Simulation summary

## MgCd4SeTe4 (Imm2)
HSE06 results
theoretical direct band gap: 1.670 eV

## monoclinic Ga2S3
HSE06 results
theoretical direct band gap: 2.923 eV
measured: band gap 3.2 eV

## ScGaN2 (P3m1), uniaxial strain ε = -1.5% along [1-100]
GLLB-SC results
theoretical direct band gap: 3.780 eV

## Y2SSeH2 (P-3m1)
WC results
theoretical direct band gap: 1.874 eV

## LiSbSe2 (R-3m)
B1WC results
theoretical direct band gap: 1.215 eV

## SrZn2F6 (C2/m), biaxially strained by -2.4% in the (001) plane
HSE06 results
theoretical direct band gap: 7.338 eV

## NaPH2 (Imm2)
DD-RSH-CAM results
theoretical direct band gap: 3.683 eV

## AuIrTe2 (R-3m)
HSE06 results
theoretical direct band gap: 2.021 eV

## TlSbF6 (R-3m), +3% shear, axes [1-100] and [11-20]
DD-RSH-CAM results
theoretical direct band gap: 8.140 eV

## RbHS (Cmcm), at a pressure of 3 GPa
M06-SX results
theoretical direct band gap: 4.599 eV

## RbI2 (I4/mmm)
optB88-vdW results
theoretical direct band gap: 1.282 eV

## Al3PAs2 (P63mc)
vdW-DF-cx results
theoretical direct band gap: 1.968 eV